- the reaction MoO2Cl2* + SiH3* → MoO2Cl* + SiH3Cl* on Si-terminated Mo3Si(110): harmonic transition-state theory on optB88-vdW//rev-vdW-DF2 (remark: the same calculation in rev-vdW-DF2 missed its lab check on barriers) log10 k_fwd (s⁻¹ per site, unit coverages) at 200 °C 3.6, log10 k_fwd (s⁻¹ per site, unit coverages) at 300 °C 5.2, log10 k_fwd (s⁻¹ per site, unit coverages) at 400 °C 6.4, log10 k_b (s⁻¹ per site, unit coverages) at 300 °C 2.9
- dissociation of adsorbed HBr into adsorbed Br and H on Si-terminated Mo5Si3(110): harmonic transition-state theory on RPBE//rev-vdW-DF2 (remark: no saddle was found on the path) decadic logarithm of the forward rate coefficient in s⁻¹ at 200 °C 13.0, decadic logarithm of the forward rate coefficient in s⁻¹ at 300 °C 13.1, decadic logarithm of the forward rate coefficient in s⁻¹ at 400 °C 13.1, log10 k_b (s⁻¹ per site, unit coverages) at 300 °C -1.3, log₁₀ of the surface reaction probability per collision from the gas phase at 300 °C -2.1
- bond cleavage in HCHO* yielding HCO* and H* on the Mo/N-terminated (001) facet of β-phase Mo2N: harmonic transition-state theory on optB88-vdW//rev-vdW-DF2 (remark: the same calculation in rev-vdW-DF2 missed its lab check on barriers) decadic logarithm of the forward rate coefficient in s⁻¹ at 200 °C 9.5, decadic logarithm of the forward rate coefficient in s⁻¹ at 300 °C 10.1, decadic logarithm of the forward rate coefficient in s⁻¹ at 400 °C 10.6, log10 k_b (s⁻¹ per site, unit coverages) at 300 °C 8.3, log₁₀ of the surface reaction probability per collision from the gas phase at 300 °C 0.0
- the reaction CH3OH* → CH3* + OH* on Ni-terminated δ-Ni2Si(100) (axes b < a < c): harmonic transition-state theory on r2SCAN+rVV10//rev-vdW-DF2 (remark: the same calculation in rev-vdW-DF2 missed its lab check on barriers) decadic logarithm of the forward rate coefficient in s⁻¹ at 200 °C -1.2, decadic logarithm of the forward rate coefficient in s⁻¹ at 300 °C 1.1, decadic logarithm of the forward rate coefficient in s⁻¹ at 400 °C 2.7, log10 k_b (s⁻¹ per site, unit coverages) at 300 °C -6.4, log₁₀ of the surface reaction probability per collision from the gas phase at 300 °C -6.7
- the reaction Zn(N(CH3)2)(C2H5)* → Zn(N(CH3)2)* + C2H5* on W(110): harmonic transition-state theory on RPBE//rev-vdW-DF2 decadic logarithm of the forward rate coefficient in s⁻¹ at 200 °C 3.8, decadic logarithm of the forward rate coefficient in s⁻¹ at 300 °C 5.1, decadic logarithm of the forward rate coefficient in s⁻¹ at 400 °C 6.0, log10 k_b (s⁻¹ per site, unit coverages) at 300 °C 3.1, log₁₀ of the surface reaction probability per collision from the gas phase at 300 °C -1.2
- the reaction CH2CCHC(CH2)O* → CH2CCHCCH2* + O* on Mo(111): harmonic transition-state theory on r2SCAN+rVV10//rev-vdW-DF2 (remark: the same calculation in rev-vdW-DF2 missed its lab check on barriers) decadic logarithm of the forward rate coefficient in s⁻¹ at 200 °C 3.0, decadic logarithm of the forward rate coefficient in s⁻¹ at 300 °C 4.8, decadic logarithm of the forward rate coefficient in s⁻¹ at 400 °C 6.1, log10 k_b (s⁻¹ per site, unit coverages) at 300 °C -0.9
- AlH2I* → AlH2* + I* on Al/Co-terminated CoAl(110): harmonic transition-state theory on RPBE//rev-vdW-DF2 (remark: the saddle is mainly another motion than the bond's breaking) decadic logarithm of the forward rate coefficient in s⁻¹ at 200 °C 2.2, decadic logarithm of the forward rate coefficient in s⁻¹ at 300 °C 3.9, decadic logarithm of the forward rate coefficient in s⁻¹ at 400 °C 5.1, log10 k_b (s⁻¹ per site, unit coverages) at 300 °C 5.2, log₁₀ of the surface reaction probability per collision from the gas phase at 300 °C 0.0
- CH3CH(CH3)NCCHNC(CH3)CH3(ads) → CH3CH(CH3)NCCHN(ads) + CH3CCH3(ads) on mixed-terminated (Co/Si) CoSi(100): harmonic transition-state theory on r2SCAN+rVV10//rev-vdW-DF2 (remark: the same calculation in rev-vdW-DF2 missed its lab check on barriers; the slab's lower magnetic state isn't used) decadic logarithm of the forward rate coefficient in s⁻¹ at 200 °C -1.4, decadic logarithm of the forward rate coefficient in s⁻¹ at 300 °C 1.3, decadic logarithm of the forward rate coefficient in s⁻¹ at 400 °C 3.2, log10 k_b (s⁻¹ per site, unit coverages) at 300 °C 0.3, log₁₀ of the surface reaction probability per collision from the gas phase at 300 °C 0.0
- C2 loss from cyclo[C(CC)CCCHCHCH]* on Ru(10-15) to give cyclo[CCCCHCHCH]* and C2*: harmonic transition-state theory on optB88-vdW//rev-vdW-DF2 (remark: the same calculation in rev-vdW-DF2 missed its lab check on barriers) decadic logarithm of the forward rate coefficient in s⁻¹ at 200 °C -0.5, decadic logarithm of the forward rate coefficient in s⁻¹ at 300 °C 2.0, decadic logarithm of the forward rate coefficient in s⁻¹ at 400 °C 3.7, log10 k_b (s⁻¹ per site, unit coverages) at 300 °C 1.4
- the reaction SiH3SiH* → SiH3* + SiH* on Si/Ti-terminated C54-TiSi2(131) (axes a < b < c): harmonic transition-state theory on r2SCAN+rVV10//rev-vdW-DF2 (remark: the same calculation in rev-vdW-DF2 missed its lab check on barriers; an adsorbate has partly split) decadic logarithm of the forward rate coefficient in s⁻¹ at 200 °C 11.8, decadic logarithm of the forward rate coefficient in s⁻¹ at 300 °C 11.9, decadic logarithm of the forward rate coefficient in s⁻¹ at 400 °C 12.0
- reaction Al(C2H5)(Cp)* → Al(C2H5)* + (Cp)* on Al-terminated Al3Ta(110): harmonic transition-state theory on r2SCAN+rVV10//rev-vdW-DF2 (remark: the same calculation in rev-vdW-DF2 missed its lab check on barriers; the saddle has no imaginary mode on a rigid slab) decadic logarithm of the forward rate coefficient in s⁻¹ at 200 °C 9.4, decadic logarithm of the forward rate coefficient in s⁻¹ at 300 °C 9.9, decadic logarithm of the forward rate coefficient in s⁻¹ at 400 °C 10.3, log10 k_b (s⁻¹ per site, unit coverages) at 300 °C 10.8
- the reaction CH2N* → HCN* + H* on Si-terminated PtSi(011) (axes b < a < c): harmonic transition-state theory on RPBE//rev-vdW-DF2 decadic logarithm of the forward rate coefficient in s⁻¹ at 200 °C 2.3, decadic logarithm of the forward rate coefficient in s⁻¹ at 300 °C 4.2, decadic logarithm of the forward rate coefficient in s⁻¹ at 400 °C 5.5, log10 k_b (s⁻¹ per site, unit coverages) at 300 °C 5.5
- reaction Rh(hfac)(CO)2* + H* → Rh(CO)2* + Hhfac* on Rh(111), Hhfac: hexafluoroacetylacetone (enol), hfac: hexafluoroacetylacetonate: harmonic transition-state theory on r2SCAN+rVV10//rev-vdW-DF2 (remark: the same calculation in rev-vdW-DF2 missed its lab check on barriers; the saddle is only one stage's, and another may be higher; DFT didn't follow the whole path; the slab's lower magnetic state isn't used) log10 k_fwd (s⁻¹ per site, unit coverages) at 200 °C -2.7, log10 k_fwd (s⁻¹ per site, unit coverages) at 300 °C 0.3, log10 k_fwd (s⁻¹ per site, unit coverages) at 400 °C 2.3, log10 k_b (s⁻¹ per site, unit coverages) at 300 °C 3.6
- reaction MoBr4* + SiCl3* → MoBr3* + SiBrCl3* on Mo/Si-terminated tetragonal MoSi2(110): harmonic transition-state theory on RPBE//rev-vdW-DF2 (remark: close to its periodic image, so may depend on the cell's size; a much lower path may exist) log10 k_fwd (s⁻¹ per site, unit coverages) at 200 °C -1.1, log10 k_fwd (s⁻¹ per site, unit coverages) at 300 °C 1.3, log10 k_fwd (s⁻¹ per site, unit coverages) at 400 °C 3.0, log10 k_b (s⁻¹ per site, unit coverages) at 300 °C 6.7
- reaction AlH2(acac)* → AlH2* + acac* on Al-terminated θ-CuAl2(001), acac: acetylacetonate: harmonic transition-state theory on rev-vdW-DF2 (remark: this method missed its lab check on barriers; the surface itself rearranges; DFT didn't follow the whole path) decadic logarithm of the forward rate coefficient in s⁻¹ at 200 °C 2.9, decadic logarithm of the forward rate coefficient in s⁻¹ at 300 °C 4.7, decadic logarithm of the forward rate coefficient in s⁻¹ at 400 °C 6.0, log10 k_b (s⁻¹ per site, unit coverages) at 300 °C 6.2
- CH3CH(CH2)CH3* → CH3C(CH2)CH3* + H* on Al/Rh-terminated RhAl(110): harmonic transition-state theory on optB88-vdW//rev-vdW-DF2 (remark: the same calculation in rev-vdW-DF2 missed its lab check on barriers) decadic logarithm of the forward rate coefficient in s⁻¹ at 200 °C 7.9, decadic logarithm of the forward rate coefficient in s⁻¹ at 300 °C 8.7, decadic logarithm of the forward rate coefficient in s⁻¹ at 400 °C 9.3, log10 k_b (s⁻¹ per site, unit coverages) at 300 °C 5.3
- the reaction NH3* → NH2* + H* on Ir(111) precovered with 13.6 F per nm², 1.03 nm² cell: harmonic transition-state theory on RPBE//rev-vdW-DF2 decadic logarithm of the forward rate coefficient in s⁻¹ at 200 °C -9.1, decadic logarithm of the forward rate coefficient in s⁻¹ at 300 °C -5.2, decadic logarithm of the forward rate coefficient in s⁻¹ at 400 °C -2.4, log10 k_b (s⁻¹ per site, unit coverages) at 300 °C 7.2
- the reaction Ni(CH2CHCH2)* → Ni(CH2CCH2)* + H* on Si-terminated NiSi2(111): harmonic transition-state theory on rev-vdW-DF2 (remark: this method missed its lab check on barriers; the barrier may be too low, as DFT didn't follow the whole path) decadic logarithm of the forward rate coefficient in s⁻¹ at 200 °C -3.0, decadic logarithm of the forward rate coefficient in s⁻¹ at 300 °C -0.1, decadic logarithm of the forward rate coefficient in s⁻¹ at 400 °C 2.0, log10 k_b (s⁻¹ per site, unit coverages) at 300 °C 6.1
- H atom transfer from adsorbed W(OH)Cl4 to the Si-terminated (112) surface of tetragonal WSi2, leaving WOCl4*: harmonic transition-state theory on RPBE//rev-vdW-DF2 (remark: the surface itself rearranges; only an estimate, as no saddle converged) decadic logarithm of the forward rate coefficient in s⁻¹ at 200 °C 6.8, decadic logarithm of the forward rate coefficient in s⁻¹ at 300 °C 7.9, decadic logarithm of the forward rate coefficient in s⁻¹ at 400 °C 8.7
- hydrogen-transfer step N2H4* + Me-amd* → NH2NH* + HMe-amd* over Cu(111), HMe-amd: N,N'-dimethylacetamidine, Me-amd: N,N'-dimethylacetamidinate: harmonic transition-state theory on RPBE//rev-vdW-DF2 log10 k_fwd (s⁻¹ per site, unit coverages) at 200 °C 3.5, log10 k_fwd (s⁻¹ per site, unit coverages) at 300 °C 4.8, log10 k_fwd (s⁻¹ per site, unit coverages) at 400 °C 5.7, log10 k_b (s⁻¹ per site, unit coverages) at 300 °C 7.4
- the reaction Al(iPr-amd)Cl2* → Al(iPr-amd)Cl* + Cl* on Al/Ni-terminated NiAl(110), iPr-amd: N,N'-diisopropylacetamidinate: harmonic transition-state theory on rev-vdW-DF2 (remark: this method missed its lab check on barriers) decadic logarithm of the forward rate coefficient in s⁻¹ at 200 °C 11.9, decadic logarithm of the forward rate coefficient in s⁻¹ at 300 °C 12.1, decadic logarithm of the forward rate coefficient in s⁻¹ at 400 °C 12.2, log10 k_b (s⁻¹ per site, unit coverages) at 300 °C 10.1, log₁₀ of the surface reaction probability per collision from the gas phase at 300 °C 0.0
- reaction cyclo[CH2CH2CH2CHCHCH]* → chd* + H* on Al-terminated Al3Ti(110), chd: 1,3-cyclohexadiene: harmonic transition-state theory on optB88-vdW//rev-vdW-DF2 (remark: the same calculation in rev-vdW-DF2 missed its lab check on barriers) decadic logarithm of the forward rate coefficient in s⁻¹ at 200 °C 1.5, decadic logarithm of the forward rate coefficient in s⁻¹ at 300 °C 3.6, decadic logarithm of the forward rate coefficient in s⁻¹ at 400 °C 5.1, log10 k_b (s⁻¹ per site, unit coverages) at 300 °C 7.7
- surface reaction cyclo[C(CH2CH3)(SiH2)CHCHCHCH](ads) → EtCp(ads) + SiH2(ads) on NiSi(111) with mixed Ni/Si termination: harmonic transition-state theory on r2SCAN+rVV10//rev-vdW-DF2 (remark: the same calculation in rev-vdW-DF2 missed its lab check on barriers; a lower path, on which other bonds change too, may exist) decadic logarithm of the forward rate coefficient in s⁻¹ at 200 °C 2.9, decadic logarithm of the forward rate coefficient in s⁻¹ at 300 °C 5.0, decadic logarithm of the forward rate coefficient in s⁻¹ at 400 °C 6.5, log10 k_b (s⁻¹ per site, unit coverages) at 300 °C -3.3
- the reaction Ti(CH3CH(CH3)O)2(NH)* → Ti(CH3CH(CH3)O)2N* + H* on N/Ti-terminated TiN(100): harmonic transition-state theory on rev-vdW-DF2 (remark: this method missed its lab check on barriers) decadic logarithm of the forward rate coefficient in s⁻¹ at 200 °C 0.2, decadic logarithm of the forward rate coefficient in s⁻¹ at 300 °C 2.2, decadic logarithm of the forward rate coefficient in s⁻¹ at 400 °C 3.7, log10 k_b (s⁻¹ per site, unit coverages) at 300 °C 8.4
- surface step CH3CH(CH3)C(CH3)CH3(ads) → CH3C(CH3)C(CH3)CH3(ads) + H(ads) on CsCl-structured RuSi(110) with mixed Ru/Si termination: harmonic transition-state theory on rev-vdW-DF2 (remark: this method missed its lab check on barriers) decadic logarithm of the forward rate coefficient in s⁻¹ at 200 °C 12.5, decadic logarithm of the forward rate coefficient in s⁻¹ at 300 °C 12.8, decadic logarithm of the forward rate coefficient in s⁻¹ at 400 °C 13.1, log10 k_b (s⁻¹ per site, unit coverages) at 300 °C 11.8
- the reaction CNH2* → CNH* + H* on Si/Ti-terminated Ti5Si3(0001): harmonic transition-state theory on optB88-vdW//rev-vdW-DF2 (remark: the same calculation in rev-vdW-DF2 missed its lab check on barriers; the program warned about an electronic state; the barrier may be too low, as DFT didn't follow the whole path) decadic logarithm of the forward rate coefficient in s⁻¹ at 200 °C 6.3, decadic logarithm of the forward rate coefficient in s⁻¹ at 300 °C 7.5, decadic logarithm of the forward rate coefficient in s⁻¹ at 400 °C 8.5, log10 k_b (s⁻¹ per site, unit coverages) at 300 °C -5.7
- the reaction Si2* → 2 Si* on Al-terminated RuAl(100): harmonic transition-state theory on rev-vdW-DF2 (remark: this method missed its lab check on barriers) decadic logarithm of the forward rate coefficient in s⁻¹ at 200 °C 3.5, decadic logarithm of the forward rate coefficient in s⁻¹ at 300 °C 5.0, decadic logarithm of the forward rate coefficient in s⁻¹ at 400 °C 6.1, log10 k_b (s⁻¹ per site, unit coverages) at 300 °C 6.3